Q: What does B3LYP-D4/C-PCM give for the third transition state in the aqueous cleavage of the Si-Ge bond of Si(GeH3)3-GeH3 (a cluster model of SiGe) by NH2O⁻ (3 further explicit waters, etchant at 1 mol/L, associative path; at this point: H transfer)?
A: The Si-Ge distance (bond to the leaving group) is 4.736 Å and the magnitude of the imaginary frequency is 1291 cm-1.